the w-BN(10-10) surface (4.4 Å thick film) was studied in DFT (PBE), where its CBM depth below vacuum equals 1.19 eV. As measured, BN (cubic, F-43m) has an electron affinity of -0.3 eV.
A sheet of InGaSe2 (space group P63mc) (3 layers) was studied in optB88-vdW (remark: doubtful), where its CBM depth below vacuum equals 4.68 eV.
Within PBE+D3, a 2D form of CdCl<sub>2</sub> (space group R-3m, No. 166) (3 ML) is found to have a CBM depth below vacuum of 4.36 eV.
the CaCl<sub>2</sub>(311) surface (space group Fm-3m, No. 225) (10.0 Å thick film) was studied in DFT (PBEsol), where its CBM depth below vacuum equals 2.83 eV.
the antifluorite K<sub>2</sub>O(110) surface (6.7 Å thick film) was studied in DFT (r2SCAN), where its CBM depth below vacuum equals 1.25 eV.
A (001) film of TiO2 (about 9 Å thick, with Se for the outermost O) was studied in hybrid DFT (HSE06), where its CBM depth below vacuum equals 4.54 eV.
Within vdW-DF2, the PdSeS(010) surface (space group P2<sub>1</sub>/c, No. 14) (5.7 Å thick film) is found to have a CBM depth below vacuum of 4.92 eV.
A sheet of Ni2Cl3Br (space group C2/m) (2 layers) was studied in r2SCAN+rVV10, where its CBM depth below vacuum equals 5.03 eV.
the TlPbI<sub>3</sub>(110) surface (space group Cmcm, No. 63) (17.5 Å thick film) was studied in DFT (r2SCAN), where its CBM depth below vacuum equals 3.50 eV.
the Al<sub>2</sub>PAs(11-20) surface (space group R3m, No. 160) (9.9 Å thick film) was studied in DFT (PBEsol), where its CBM depth below vacuum equals 4.73 eV.
Within hybrid DFT (HSE06), In replacing Pt (In<sub>Pt</sub>) in a sheet of PtSe<sub>2</sub> (x_In = 8.33%) is found to have a CBM depth below vacuum of 5.93 eV.
the InGa<sub>2</sub>AsSb<sub>2</sub>(11-20) surface (space group P3m1, No. 156) (8.8 Å thick film) was studied in PBEsol+D3(BJ), where its CBM depth below vacuum equals 4.02 eV.
Within DFT (PBE), the GaAlN<sub>2</sub>(11-20) surface (space group P3m1, No. 156) (9.4 Å thick film) is found to have a CBM depth below vacuum of 3.42 eV.
Within SCAN, the GaAl<sub>2</sub>PAs<sub>2</sub>(11-20) surface (space group P3m1, No. 156) (5.9 Å thick film) is found to have a CBM depth below vacuum of 5.08 eV.
Within DFT (PBE), the (10-10) surface of LiCl (space group P63mc) (13.6 Å film) is found to have a CBM depth below vacuum of 1.71 eV.
Within DFT (LDA), the BaZn<sub>2</sub>As<sub>2</sub>(010) surface (space group Pnma, No. 62) (4.2 Å thick film) is found to have a CBM depth below vacuum of 3.13 eV.
the KNO<sub>3</sub>-IV(010) surface (10.6 Å thick film) was studied in hybrid DFT (HSE06), where its CBM depth below vacuum equals 3.07 eV.
the MnSeO<sub>3</sub>(100) surface (space group Pnma, No. 62) (12.0 Å thick film) was studied in DFT (r2SCAN) (remark: not the ground state), where its CBM depth below vacuum equals 3.84 eV.
the Li<sub>2</sub>HfN<sub>2</sub>(10-11) surface (space group P-3m1, No. 164) (10.0 Å thick film) was studied in PBE0@PBE, where its CBM depth below vacuum equals 1.60 eV.
the TiBrCl(100) surface (space group P4/nmm, No. 129) (9.2 Å thick film) was studied in hybrid DFT (HSE06), where its CBM depth below vacuum equals 2.46 eV.
the corundum-type Ga<sub>2</sub>O<sub>3</sub>(0001) surface (6.8 Å thick film) was studied in PBE+D3(BJ), where its CBM depth below vacuum equals 4.51 eV. In experiments on Ga2O3 (C2/m), the electron affinity is 4 eV (approximate).
Within HSE03, a 2D form of SnSb<sub>2</sub>Te<sub>4</sub> (space group R-3m, No. 166) (1L) is found to have a CBM depth below vacuum of 4.27 eV.
The (001) surface of LiAlO2 (space group P41212) (7.8 Å film) was studied in PBE0@PBE, where its CBM depth below vacuum equals 1.80 eV.
the Na<sub>2</sub>PS<sub>3</sub>(110) surface (space group C2/m, No. 12) (11.1 Å thick film) was studied in DFT (LDA), where its CBM depth below vacuum equals 2.08 eV.
the NaInTe<sub>2</sub>(101) surface (space group I4/mcm, No. 140) (8.1 Å thick film) was studied in DFT (PBEsol), where its CBM depth below vacuum equals 3.88 eV.
Within DFT (LDA), a sheet of Hf2TiS3Se3 (space group Cm) (2 layers) is found to have a CBM depth below vacuum of 5.67 eV.
A sheet of In6Ga2Se3S5 was studied in DFT (LDA) (remark: doubtful), where its CBM depth below vacuum equals 4.65 eV.
Within DFT (PBEsol), the wurtzite HgSe(11-20) surface (8.7 Å thick film) is found to have a CBM depth below vacuum of 4.68 eV.
Within HSE06@PBE, the Ga<sub>2</sub>CS(11-20) surface (space group R3m, No. 160) (3.5 Å thick film) is found to have a CBM depth below vacuum of 3.63 eV.
the In<sub>2</sub>Ga<sub>2</sub>AlP<sub>5</sub>(11-20) surface (space group R3m, No. 160) (4.0 Å thick film) was studied in DFT (PBEsol), where its CBM depth below vacuum equals 3.77 eV.
the In<sub>2</sub>Ga<sub>3</sub>As<sub>5</sub>(010) surface (space group Cm, No. 8) (8.2 Å thick film) was studied in DFT (PBEsol), where its CBM depth below vacuum equals 3.98 eV.
A 2D form of In<sub>2</sub>SeS (space group P3m1, No. 156) (3 ML) was studied in r2SCAN+D3(BJ) (remark: doubtful), where its CBM depth below vacuum equals 4.65 eV.